First-principles data

CsYS2O8 [No. 164] by r²SCAN => volume per atom 19 Å^3/atom